| Compound | Space group | Case | Functional | Wave-like tunneling fraction of the lattice thermal conductivity at 300 K from the Boltzmann transport equation in r2SCAN with the mass of one element altered [%] | Γ_4ph/Γ_total of heat-carrying phonons at 300 K (r2SCAN, BTE, mass of one element changed) [%] | Mean free path Λ_50 at which the normalized cumulative κ_lat reaches 0.5 (r²SCAN BTE, one element's mass modified, T = 300 K) [nm] | κ_ph,a (300 K, r2SCAN BTE, modified mass for one atomic species) [W/m-K] | b-axis lattice thermal conductivity at 300 K (BTE, r2SCAN) with the atomic mass of one element changed [W/m-K] | c-axis lattice thermal conductivity at 300 K from the Boltzmann transport equation in r2SCAN with the atomic mass of one element altered [W/m-K] |
|---|---|---|---|---|---|---|---|---|---|
| ScInO3 | P63cm | temperature: 300, mass of: In, mass: 69.7 | Boltzmann equation in r2SCAN, with In's mass set to 69.7 | 30.31 | 11.3 | 16.9 | 2.18 | 2.18 | 3.71 |
| Zn3WN4 | Pmn21 | temperature: 300, mass of: W, mass: 96.0 | Boltzmann equation in r2SCAN, with W's mass set to 96 | 0.84 | 6.0 | 244.8 | 30.56 | 28.79 | 35.37 |
| ZnIn2SnP4 | I-42m | temperature: 300, mass of: Sn, mass: 65.4 | Boltzmann equation in r2SCAN, with Sn's mass set to 65.4 | 0.19 | 18.1 | 392.4 | 34.54 | 34.54 | 32.18 |
| BeGeAsP | Cc | temperature: 300, mass of: As, mass: 31.0 | Boltzmann equation in r2SCAN, with As's mass set to 31 | 0.00 | 5.0 | 385.6 | 49.70 | 52.40 | 51.17 |
| MgCd2Se2S | Cmc21 | temperature: 300, mass of: Cd, mass: 200.6 | Boltzmann equation in r2SCAN+rVV10, with Cd's mass set to 200.6 | 2.02 | 21.9 | 169.2 | 3.25 | 3.40 | 3.82 |
| Ba3As2P | P-62m | temperature: 300, mass of: P, mass: 300.0 | Boltzmann equation in r2SCAN+rVV10, with P's mass set to 300 | 6.03 | 4.5 | 32.9 | 1.41 | 1.41 | 1.54 |
| Hf3SnO8 | P2 | temperature: 300, grain: 20, mass of: Hf, mass: 47.9 | Boltzmann equation in r2SCAN, with Hf's mass set to 47.9 | 3.49 | 2.5 | 48.1 | 13.44 | 9.87 | 13.20 |
| CsNdCdTe3 | Cmcm | temperature: 300, mass of: Cd, mass: 65.4 | Boltzmann equation in r2SCAN+rVV10, with Cd's mass set to 65.4 | 8.26 | 13.0 | 12.7 | 1.51 | 0.39 | 0.91 |